First-principles data

Na2HOCl (P2_1/m); MN12-SX; theoretical band-gap energy 5.36 eV